Calculations on TiN(111), with a full layer of O in the places of the next N, after adsorbing 12.9 F per nm² (surface area of 0.93 nm² per cell) with RPBE//r2SCAN+rVV10 (remark: a rebuilt layer, which a real surface needn't reach) yield an electronic work function of 6.48 eV and a ΔΦ relative to the unmodified surface of 1.12 eV. Calculations on Pca2₁ ZrO$_{2}$ with 6.25% Sc on cation sites, compensated by vacancies on 1.56% of O sites (in-plane cell vectors of the polar phase's (111) plane scaled by 0% biaxial strain, own orientation of lowest energy, one special quasi-random Zr$_{30}$Sc$_{2}$O$_{63}$ cell) with r2SCAN+rVV10 yield an average AIM (Bader) charge of Sc of 2.12 e, an average AIM (Bader) charge of Zr of 2.69 e and an average AIM (Bader) charge of O of -1.35 e. Calculations on one HCl molecule in amorphous carbon hydrogenated to 36 at.% H (model composition C$_{96}$H$_{54}$) (bottleneck site of one cell, centred 1.47 Å from the nearest atom of the original gas-free glass, encircled by 25 C ring atoms, nearest contact hydrogen to hydrogen at 1.94 Å) with transition-state theory on r2SCAN+rVV10 (remark: not checked against measurements; the glass is a bond-switching model; for the intact gas, which may also react with the glass; uncertain by an order of magnitude or more; a real film may be far more permeable) yield a log_10 of the 200 °C dilute-gas permeability through that cell, expressed in mol s⁻¹ m⁻¹ Pa⁻¹ of -39.3 and a log_10 of the 400 °C dilute-gas permeability through that cell, expressed in mol s⁻¹ m⁻¹ Pa⁻¹ of -32.1. With PBEsol (partly with r2SCAN force constants) + T-matrix and Boltzmann transport, we obtain for Zn in an interstitial position (Zn$_\text{i}$) in alpha-Al$_{2}$O$_{3}$ in R$\bar{3}$c, no. 167 (defects of charge +2 at 1×10²⁰ cm⁻³, no scattering by free electrons or holes, mean over crystal directions) (remark: the same calculation in r2SCAN missed its lab check on dopants that give free carriers; the defect's scattering is probably a little low) a relative lowering of the 300 K lattice thermal conductivity of 26 % and an increase in inverse thermal conductivity at 300 K of 9.5 m K/kW. Calculations on polar orthorhombic (Pca21) ZrO2 with S on 3.12% of the anion sites (cell and ions relaxed to zero stress, Zr$_{32}$O$_{62}$S$_{2}$ cell, single-domain state, 1 along the long axis, 3 along P measured from the fluorite phase) with DFT-LDA (remark: not checked against measurements) yield a piezoelectric stress coefficient e$_{33}$ of -1.84 C/m2, a piezoelectric stress coefficient e$_{31}$ of -1.05 C/m2, a piezoelectric stress coefficient e$_{32}$ of -1.69 C/m2, a piezoelectric stress coefficient e$_{15}$ of -0.18 C/m2 and a piezoelectric stress coefficient e$_{24}$ of 0.72 C/m2. With LAK on r2SCAN geometries, we obtain for an O atom (bonded to 2 In and 1 Ga at 1.84 to 2.16 Å) in amorphous indium-gallium oxide (3:1 In:Ga) (quenched structure 3, no defects) (remark: such values missed their lab check; a learned potential made the glass) a ¹⁷O C_Q of 4.89 MHz. With r2SCAN meta-GGA, we obtain for Ag migration by the interstitial mechanism in monoclinic HfO2 in P21/c (path: the lowest for long-range travel within one plane, charge +2) (remark: a rival form or path lies close; the supercell may bias an open shell's anisotropy; not checked against measurements) a migration energy E$_{m}$ at ΔV/V$_{0}$ = -1.5% (hydrostatic) of 2.979 eV, a migration energy E$_{m}$ at ΔV/V$_{0}$ = +1.5% (hydrostatic) of 2.786 eV, an activation energy for migration under -2% biaxial strain in the (001) plane of 3.225 eV, an activation energy for migration under +2% biaxial strain in the (001) plane of 2.518 eV, an activation energy for migration with uniaxial stress along [100] giving -1% strain of 2.897 eV and an activation energy for migration with uniaxial stress along [100] giving +1% strain of 2.865 eV. With rev-vdW-DF2, we obtain for Ni in place of one Co atom in the top plane of the ferromagnetic Co(0001) surface (remark: this method missed its lab check on pure metals) a substitution energy (Ni taken from ferromagnetic solid Ni, Co returned to ferromagnetic solid Co) of -0.14 eV and an impurity segregation energy, E(this site) − E(same site type 4.0 Å deep) of -0.09 eV. With DFT-LDA, we obtain for wz-AlN:Ca,Ge with 12.5% Ca and 12.5% Ge as percentages of all cation sites (zero stress, one Al$_{36}$Ca$_{6}$Ge$_{6}$N$_{48}$ special quasirandom structure (SQS), single-domain) (remark: the same calculation in r2SCAN+rVV10 missed its lab check) a piezoelectric strain constant d$_{33}$ of 7.1 pm/V, a piezoelectric strain constant d$_{31}$ of -3.0 pm/V, a piezoelectric strain constant d$_{15}$ of -4.5 pm/V and a d$_{33,f}$ with in-plane substrate clamping, along c of 4.92 pm/V. With HSE06 on r2SCAN geometries, we obtain for a Ga atom (bonded to 4 O at 1.77 to 2.00 Å) in non-crystalline Ga$_{2}$O$_{3}$ (quenched structure 4, no defects) (remark: such values missed their lab check; a learned potential made the glass) a C_Q(⁷¹Ga) of -34.2 MHz. With HSE06-D3//r2SCAN+rVV10, we obtain for RuO$_{4}$ on amorphous Si$_{2}$N$_{2}$O with 1.7 NH$_{2}$/nm², 3.4 OH/nm² and 3.4 NH/nm² (0.85 intact molecules per nm²) (remark: not checked against measurements; the gap nearly closes, so it's sensitive to the cell and method; one small patch, and a learned potential made the glass; the surface is metastable, as it has a lower form; at best metastable, as a reacted form is lower in r2SCAN+rVV10) an adsorption energy, negative when adsorption is favourable of -0.55 eV. Calculations on an O atom (bonded to 1 Ga and 2 Zn; 2.77 Å from the defect) at interstitial H (charge -1; as H on metal; nearest metals Zn at 1.6 Å, Zn at 1.7 Å, Ga at 2.3 Å, Zn at 2.9 Å and Zn at 3.0 Å) in In-Ga-Zn oxide (amorphous, 1:3:6 metal atomic ratio) with LAK on r2SCAN geometries (remark: such values missed their lab check; a learned potential made the glass; usually not the lowest form at this charge) yield a ¹⁷O C_Q of 4.56 MHz. Calculations on an N atom (in C6H18N3Ti; bonded to 2 C and Ti; accepting an H bond from O; one of 3 alike) of the adsorbed product of the step O-H* + Ti(NMe2)4 → O-Ti(NMe2)3* + HNMe2 on OH-terminated amorphous Ta$_{2}$O$_{5}$ (4.7 OH nm⁻²) (0.79 nm⁻² coverage) with PBEsol ΔSCF on r2SCAN+rVV10 geometries (remark: not checked against measurements; one small patch, and a learned potential made the glass; the surface is metastable, as it has a lower form; the product may have lower forms) yield a N 1s binding energy shift relative to N bonded to 2 C and Ti in gas-phase TDMAT of -0.53 eV. Calculations on the SiH$_{2}$I_ads → SiH$_{2}$_ads + I_ads step on the Ru/Si-terminated surface of CsCl-type RuSi(110) with rev-vdW-DF2 (remark: not checked against measurements) yield a reaction energy relative to isolated adsorbed species, without coadsorbate interactions of -0.11 eV. With B2GP-PLYP-D3(BJ)//ωB97X-D3(BJ), we obtain for the gas-phase dissociation Mo(cod)(CO)4 → Mo(CO)4 + cod (cod: 1,5-cyclooctadiene) (remark: not checked against measurements) a 0 K bond dissociation energy of 2.58 eV. Calculations on a single Mo adatom on Cu(100) with Ru in a quarter of its top layer with r2SCAN+rVV10 (remark: not checked against measurements; a lower route may have been missed; a lower site may have been missed; the adatom is metastable, as it's lower once it enters or rearranges the surface; it may sink or react before it hops; the slab's magnetism may be an artefact; the added element's arrangement is assumed) yield a minimum activation energy for surface diffusion by hopping of 1.036 eV and an E$_{exch}$, barrier for swapping with a top-layer atom of 0.362 eV. Calculations on a surface Ru atom (bonded to 9 Ru, and to C of the adsorbate; 1.1 Å below the adsorbate-free surface's top heavy atom) beside intact adsorbed CO on Ru(0001)-(2×2) with 0.25 ML of O in hcp sites (0.99 nm⁻² coverage) with r2SCAN on r2SCAN+rVV10 geometries yield a Ru Bader charge (ground state) of 0.09 e and a Bader charge of Ru with the core hole (hole charge included) of -0.22 e. With r2SCAN meta-GGA, we obtain for Sb substituting for Si at the coincidence interface of B20 CoSi(001) with O-terminated α-quartz SiO2(0001) (most stable site, one solute atom per 1.54 nm², matched at 8:7 surface cells, rotated by 0°, SiO2 strained by 2.9% and 1.8%) (remark: an idealized interface, with no sites tried inside the SiO2; the partner has distorted; the host has moments that may be an artifact; the interface was relaxed in a higher electronic state) a solute-to-nearest-Co distance for the Sb solute of 2.49 Å, a solute-to-nearest-Si distance for the Sb solute of 2.82 Å, a solute-to-nearest-O distance for the Sb solute of 2.99 Å, a Bader charge on the Sb solute atom of 0.25 e, a Hirshfeld-projected local moment on the Sb impurity atom of 0.04 Bohr magnetons and a volume of the Voronoi polyhedron around the Sb solute of 19.9 Å^3. With PBE0-D3(BJ), we obtain for the gas-phase reaction HfBr(OMe)3 → Hf(OMe)3 + Br a d(Hf-Br) to the leaving ligand in the reactant of 2.526 Å, a total bond order to the leaving ligand (Wiberg-Mayer analysis) of 0.90, a reciprocal of the compliance constant of the bond that breaks of 178 N/m, a q$_{Bader}$(LG), reactant (LG = leaving group) of -0.68 e and a vertical electronic dissociation energy (unrelaxed fragments) of 484 kJ mol⁻¹. With BEEF-vdW on rev-vdW-DF2 geometries, we obtain for an ordered monolayer of the thiol C12H26S (R-SH → RS* + ½ H2, R = dodecyl) on clean Ta(110) (coverage 4.35 molecules nm⁻², 1 per surface cell) (remark: this kind of calculation missed its lab check; such changes were mostly too negative) a work function change upon coating of -2.33 eV. Calculations on Mo substituting for B (Mo$_\text{B}$) in cubic BAs in F$\bar{4}$3m, no. 216 (q = -1) with GGA-PBEsol (remark: from a small supercell, whose images affect the defect strongly) yield a separation between the molybdenum atom and each of its 4 nearest arsenic atoms of 2.31 Å and a longitudinal force constant Φ$_{L}$(Mo–As) for the 4 As atoms nearest to Mo of 17.2 eV/Å². With rev-vdW-DF2 on r2SCAN+rVV10 geometries, we obtain for one Ti atom on a perfect, vacancy-free 1H-MoSe$_{2}$ ML sheet (freestanding) (remark: not checked against measurements; assumes that the spin changes freely; a lower state that displaces an atom of the sheet isn't counted) a through-plane migration barrier across the sheet from the deepest site of 1.21 eV. With ωB97X-D3(BJ), we obtain for the transition state of the gas-phase silylation AlH(CH3)2 + Si2Cl6 → AlH(SiCl3)(CH3) + SiCl3CH3 (singlet path) a d(Si–C) of the forming bond of 2.15 Å and a forming-bond Si-C Mayer BO of 0.62. Calculations on the gas-phase reaction GaHI2 → GaI2 + H with a collision-limit estimate on r2SCAN-D4//PBE0-D3(BJ) (remark: not checked against measurements) yield a log10 of the upper limit to the high-pressure-limit rate constant (s⁻¹) at 200 °C of -15.2, a log10 of the upper limit to the high-pressure-limit rate constant (s⁻¹) at 300 °C of -9.6 and a log10 of the upper limit to the high-pressure-limit rate constant (s⁻¹) at 400 °C of -5.7.